Simulation summary

Compound, Symmetry, System, Theory, Remark, Result, lab value
Na8Be6Si41, Pmm2, -, r2SCAN, -, ρ 2.19 g/cm3; E_coh 4.00 eV per atom; N(E_F) 0.114 per eV per atom, -
Li16Cu5Al11, P-4m2, -, r2SCAN, -, calculated band-gap energy 0.0 eV, -
Bi4MgS7, P-3m1, -, r2SCAN+rVV10, -, mean atomic volume 25 Å^3/atom, -
AgRh3As2Se6, P1, -, r2SCAN+rVV10, -, modulus of elasticity in shear 60 GPa; elastic modulus 153 GPa, -
Ga2WN4, R-3, -, r2SCAN, -, mean atomic volume 14 Å^3/atom, -
InSnGeAs, R3m, temperature: 300, Boltzmann equation in r2SCAN+rVV10, -, "r2SCAN Boltzmann-equation mean phonon linewidth relative to frequency at 300 K 0.71 %; off-diagonal fraction κ_OD/κ_L at 300 K (BTE, r2SCAN) 0.28 %", -
Li8O(O2)3, P-6m2, -, r2SCAN, -, mean atomic volume 8 Å^3/atom, -
ScZrGeTe, R3m, spin-orbit: if heavy, "the bands' velocities (r2SCAN, with PBEsol's spin-orbit correction)", -, "ω_p (r2SCAN + SOC correction, if any) 3.83 eV", -
Hf2Al3C4, P63/mmc, -, r2SCAN, -, formation energy -0.6 eV per atom, -
CaCo6O12, C2/m, temperature: 300, Boltzmann equation in r2SCAN+U, without scattering by spins, orientation-averaged phonon thermal conductivity at T = 300 K from r²SCAN+U Boltzmann transport calculations 28.96 W/(m K); smallest principal value of the r2SCAN+U lattice thermal conductivity tensor at 300 K 3.37 W/(m K); lattice thermal conductivity anisotropy κ_max/κ_min at 300 K (r2SCAN+U) 13.8, -
Cs4VSe4, I41/acd, -, r2SCAN, the magnetic order is undecided, net magnetization 0.1 μ_B/atom, -
IrSbAs, P21/c, -, r2SCAN+rVV10, -, ρ 10.92 g/cm3; energy relative to the most stable decomposition products -30 meV atom⁻¹; E_coh 5.01 eV per atom, "density 11.04 g/cm³ (arsenopyrite, 298 K)"
ordered Mg0.5Cd0.5Zr4N6, P2/m, -, r2SCAN, -, mean atomic volume 13 Å^3/atom, -
Ag2PbHf3S8, P4332, temperature: 300, "Boltzmann equation in PET-MAD, on a structure that the potential relaxed and DFT didn't", -, "coherence (tunnelling) conductivity normalised to total κ_L at 300 K (BTE, MLIP force constants) 21.43 %; proportion of heat-carrying phonon scattering due to 4-phonon interactions at 300 K (Peierls-Boltzmann equation, machine-learning force field) 9.0 %; mean free path above which phonons carry half of the heat at 300 K (Boltzmann transport, machine-learned potential) 85.0 nm; lattice contribution to the a-axis thermal conductivity at 300 K (MLFF + BTE) 1.20 W/(m K); lattice thermal conductivity along the b axis at 300 K from the Boltzmann transport equation with a machine-learning potential 1.20 W/(m K); c-axis κ_lat at 300 K from Boltzmann transport with a machine-learned force field 1.20 W/(m K)", -
TlInSe2, Fd-3m, -, r2SCAN, without LO-TO splitting, highest optical phonon frequency at Γ 165 cm^-1, -
In3AsSe, R3m, -, r2SCAN, -, modulus of elasticity in shear 24 GPa; elastic modulus 61 GPa, -